Calculated properties

Na2TeO2F4 [P42/mnm] by r2SCAN+rVV10 => mass density 3.80 g/cm^3, decomposition energy (negative if stable) 23 meV atom⁻¹, atomisation energy per atom 3.75 eV atom⁻¹
PbCu16Be7SnSi7Te32 [P-42m] by HSEsol => E_form -0.24 eV atom⁻¹